{"formula": "amorphous SiO2 with 4.1 OH per nm²", "case": "reaction O-H* + Hf(NEtMe)4 → O-Hf(NEtMe)3* + HNEtMe (Hf(NEtMe)4 = tetrakis(ethylmethylamido)hafnium) at a full inhibitor layer of trimethoxy(propyl)silane (bound by Si(nPr)(OMe)3 + H* → SiC5H13O2* + CH4O; 2.8 per nm²), less one molecule per cell,, 1.45 nm² cell, gas at 10 Pa", "xc": "transition-state theory on rev-vdW-DF2//r²SCAN+rVV10", "remark": "not checked against measurements; crowded by its periodic images; from a constrained structure, not a true saddle; one patch of a glass that a learned potential made; the slab has a lower form; with estimated vibrations", "k_B T² d ln k/dT for the reaction from the adsorbed state at 250 °C [eV]": 0.26, "log10 k_fwd (k_fwd in s⁻¹, adsorbed reactant) at 250 °C": 6.2}